[r²SCAN+U] Sr4Ca4Mn5Fe3O24 in P1: magnetization = 0.40 T, electron spin polarisation at ε_F = 100 %
[r2SCAN] CrCo2Ru in P4/mmm: magnetization = 0.38 T, electron spin polarisation at ε_F = -61 %
[r2SCAN] ZrMo3Fe8 in P3m1: magnetization = 1.48 T, electron spin polarisation at ε_F = 16 %
[r2SCAN] WPt12Sn3 in P4/mmm: magnetization = 0.045 T, electron spin polarisation at ε_F = 26 %
[r2SCAN] Ca2Ir2O7 in Fd-3m: magnetization = 0.080 T, electron spin polarisation at ε_F = -51 %
[r2SCAN] Y5Ga4 in C2/m: magnetization = 0.073 T, electron spin polarisation at ε_F = 45 %
[r2SCAN] ZrFeAl in Amm2: magnetization = 0.12 T, electron spin polarisation at ε_F = 21 %
[r²SCAN+U+rVV10] K6VBr8 in Fm-3m: magnetization = 0.065 T